Computed values

the gas-phase oxidative addition NbHCp2 + NH3 → NbH2(NH2)Cp2
functional: ωB97X-D3(BJ)
first reactant's Hirshfeld charge on niobium: 0.39 e
N–H bond length (reacting bond, second reactant): 1.01 Å
Mayer bond order of the reacting N-H bond in the second reactant: 1.00
nitrogen partial charge in reactant 2 (Hirshfeld scheme): -0.33 e